Calculated properties

| Formula | Symmetry | Theory | Result | lab value |
|---|---|---|---|---|
| Mg3Ni2In2 | R-3m | r2SCAN meta-GGA | elastic shear modulus 33.3 GPa; Young modulus 87.0 GPa; Poisson's ratio ν 0.31; calculated density 5.66 g/cc; incompressibility K 72.0 GPa; universal elastic anisotropy (AU) 0.54 | - |
| C10H9N3O3 | P-1, no. 2 | r²SCAN+rVV10 | n(C 2p) per atom summed over filled states 2.7; mean energy of the filled carbon 2p states measured from the valence band edge -4.61 eV; n(H 1s) per atom summed over filled states 0.6; mean energy of the filled hydrogen 1s states measured from the valence band edge -5.61 eV; n(O 2p) per atom summed over filled states 4.7; mean energy of the filled oxygen 2p states measured from the valence band edge -3.56 eV | - |
| Au4 La3 Sr1 | P4/mmm, no. 123 | r2SCAN meta-GGA | wavelength of the reflectance dip 400 nm; reflectance at the dip minimum 20 % | - |
| Ag2 Al3 Y2 | Cmcm, no. 63 | r2SCAN meta-GGA | ratio of absorption cross-section to particle volume for a small sphere suspended in water at wavelengths of 400 to 700 nm 22 μm²/μm³; ratio of absorption cross-section to particle volume for a small sphere suspended in water at wavelengths of 700 to 1350 nm 7.4 μm²/μm³ | - |
| H1 Na1 | Pm-3m, no. 221 | r²SCAN shifted to the HSE06 gap | absorption coefficient at 589 nm from direct transitions 0.00 per μm; ideal solar cell efficiency for a 0.5 μm thick absorber with direct absorption only 0.0 % | - |
| Ag1 F6 Zr1 | P-1, no. 2 | r2SCAN meta-GGA | magnetization M 0.00 Bohr magnetons per atom | - |
| CuCo4GaSe8 | F-43m | r2SCAN meta-GGA | mean atomic volume 18.3 A^3/atom | - |
| CsBaUO4 | I4mm | r²SCAN+U shifted to the HSE06 gap | E_onset (direct absorption, α = 1/μm) 5.01 eV; calculated onset–gap separation (E_onset − E_gap) 1.43 eV; E_onset (direct absorption, α = 10/μm) 5.56 eV; absorption coefficient at 589 nm from direct transitions 0.00 per μm; ideal solar cell efficiency for a 0.5 μm thick absorber with direct absorption only 0.1 % | - |
| Hf3 O8 Ti1 | P-1, no. 2 | r2SCAN meta-GGA | average net Bader charge per Hf atom 2.73 e; average net Bader charge per Ti atom 2.35 e; average net Bader charge per O atom -1.32 e | - |
| Bi1 C2 Y3 | P63/mmc, no. 194 | r2SCAN meta-GGA | DOS at EF with SOC 0.55 per eV per atom | - |
| Co1 In5 Y1 | P4/mmm, no. 123 | r2SCAN meta-GGA | Y-4d N(EF) per eV per Y atom 0.38; Co-3d N(EF) per eV per Co atom 0.68; In-5s N(EF) per eV per In atom 0.034; In-5p N(EF) per eV per In atom 0.18 | - |
| F1 In1 O1 | Pbcm, no. 57 | r2SCAN meta-GGA | energy above hull (E_hull) 37 meV/atom; atomization energy per atom 4.31 eV atom⁻¹; calculated density 6.60 g/cc | F1 In1 O1 (Fddd): density 6.6 g/cm³ |
| Ag2 Ba6 Ni1 | P21/c, no. 14 | r2SCAN meta-GGA | ΔHf -0.10 eV atom⁻¹ | - |
| Rh2 Se1 | Cmcm, no. 63 | r²SCAN+rVV10 | incompressibility 67 GPa | - |
| MgIn19 | P4/mmm | r2SCAN meta-GGA | intensity reflection coefficient at 450 nm 91 %; intensity reflection coefficient at 550 nm 90 %; intensity reflection coefficient at 633 nm 90 %; intensity reflection coefficient at 650 nm 90 % | - |
| Cu3 Si1 | P63/mmc, no. 194 | r2SCAN meta-GGA | worst-axis ρ0λ 14.3 ×10⁻¹⁶ Ω m² | - |